Calculated properties

Within r²SCAN+rVV10, W2MoTe2Se2S2 [P3m1, no. 156] is found to have a nearest neighbours (W–S) of 2.44 Å, a nearest neighbours (W–Se) of 2.53 Å and a nearest neighbours (Mo–Te) of 2.69 Å. Within r²SCAN+rVV10, CsSrIrCl6 [P312, no. 149] is found to have a nearest neighbours (Ir–Cl) of 2.36 Å, a nearest neighbours (Sr–Cl) of 2.87 Å and a nearest neighbours (Cs–Cl) of 3.42 Å. Ga(PHS3)(SH) [P1, no. 1] was studied in r²SCAN+rVV10, where its nearest neighbours (H–S) equals 1.35 Å, its nearest neighbours (P–S) equals 2.10 Å and its nearest neighbours (Ga–S) equals 2.23 Å. EuCrF6 [Fm-3m, no. 225] was studied in r²SCAN+U, where its nearest neighbours (Cr–F) equals 1.90 Å and its nearest neighbours (Eu–F) equals 2.23 Å. Mn3Sb(PO4)6 [R3] was studied in r²SCAN+U, where its nearest neighbours (P–O) equals 1.52 Å, its nearest neighbours (Mn–O) equals 1.86 Å and its nearest neighbours (Sb–O) equals 1.94 Å. Within DFT-r2SCAN, Pt3Zn5 [Cmmm, no. 65] is found to have a nearest neighbours (Pt–Zn) of 2.55 Å. Tl2TbHoSe4 [P2/m, no. 10] was studied in r²SCAN+rVV10, where its nearest neighbours (Ho–Se) equals 2.85 Å, its nearest neighbours (Tb–Se) equals 2.87 Å and its nearest neighbours (Tl–Se) equals 3.28 Å. KSb2O4H2Te2 [R-3] was studied in DFT-r2SCAN, where its nearest neighbours (O–H) equals 0.98 Å, its nearest neighbours (Sb–O) equals 2.00 Å, its nearest neighbours (K–O) equals 2.75 Å and its nearest neighbours (Te–Te) equals 2.80 Å. BaYF5 [P-1, no. 2] was studied in DFT-r2SCAN, where its nearest neighbours (Y–F) equals 2.16 Å and its nearest neighbours (Ba–F) equals 2.48 Å. Within r²SCAN+rVV10, C6H8Na2O11S2 [P-1, no. 2] is found to have a nearest neighbours (H–O) of 0.97 Å, a nearest neighbours (H–C) of 1.08 Å, a nearest neighbours (C–O) of 1.35 Å, a nearest neighbours (C–C) of 1.38 Å, a nearest neighbours (O–S) of 1.45 Å and a nearest neighbours (Na–O) of 2.23 Å. Within DFT-r2SCAN, LaPtAs [I41md] is found to have a nearest neighbours (Pt–As) of 2.48 Å and a nearest neighbours (La–As) of 3.25 Å. CeBiCl6 [C2/m, no. 12] was studied in r²SCAN+rVV10, where its nearest neighbours (Bi–Cl) equals 2.70 Å and its nearest neighbours (Ce–Cl) equals 2.74 Å. Within DFT-r2SCAN, Ba2PdAu3Sn4 [P-4m2, no. 115] is found to have a nearest neighbours (Au–Sn) of 2.74 Å, a nearest neighbours (Pd–Sn) of 2.74 Å and a nearest neighbours (Ba–Pd) of 3.63 Å. V7W6 [R-3m, no. 166] was studied in DFT-r2SCAN, where its nearest neighbours (V–V) equals 2.43 Å, its nearest neighbours (W–W) equals 2.49 Å and its nearest neighbours (V–W) equals 2.75 Å. Within DFT-r2SCAN, Mo2Pd6Pt [C2/m] is found to have a nearest neighbours (Mo–Mo) of 2.60 Å, a nearest neighbours (Pd–Pd) of 2.69 Å, a nearest neighbours (Mo–Pd) of 2.71 Å and a nearest neighbours (Pd–Pt) of 2.74 Å. Within DFT-r2SCAN, NbAlB4 [Immm, no. 71] is found to have a nearest neighbours (B–B) of 1.71 Å, a nearest neighbours (Al–B) of 2.41 Å and a nearest neighbours (Nb–B) of 2.42 Å. Within r²SCAN+rVV10, CsSbCl4 [C2/m] is found to have a nearest neighbours (Sb–Cl) of 2.42 Å and a nearest neighbours (Cs–Cl) of 3.43 Å. Ca2MgRh2 [P4/mbm, no. 127] was studied in DFT-r2SCAN, where its nearest neighbours (Rh–Rh) equals 2.60 Å, its nearest neighbours (Mg–Rh) equals 2.73 Å and its nearest neighbours (Ca–Rh) equals 2.93 Å. Zn2PaPuO8 [Cmmm, no. 65] was studied in DFT-r2SCAN, where its nearest neighbours (Pu–O) equals 1.82 Å, its nearest neighbours (Zn–O) equals 1.93 Å and its nearest neighbours (Pa–O) equals 2.04 Å. CoRhP [F-43m, no. 216] was studied in DFT-r2SCAN, where its nearest neighbours (Co–P) equals 2.31 Å and its nearest neighbours (Rh–P) equals 2.31 Å. Fe2NiPd [P4/mmm, no. 123] was studied in DFT-r2SCAN, where its nearest neighbours (Fe–Ni) equals 2.51 Å and its nearest neighbours (Pd–Pd) equals 2.62 Å. RbTiNbO5 [Pnma, no. 62] was studied in DFT-r2SCAN, where its nearest neighbours (Nb–O) equals 1.78 Å, its nearest neighbours (Ti–O) equals 1.78 Å and its nearest neighbours (Rb–O) equals 2.91 Å. Ca2Sn2As3 [C2/m] was studied in r²SCAN+rVV10, where its nearest neighbours (Sn–As) equals 2.65 Å and its nearest neighbours (Ca–As) equals 2.97 Å. Cu2PuBr8 [C2/m, no. 12] was studied in r²SCAN+U+rVV10, where its nearest neighbours (Cu–Br) equals 2.37 Å, its nearest neighbours (Br–Br) equals 2.40 Å and its nearest neighbours (Pu–Br) equals 2.75 Å.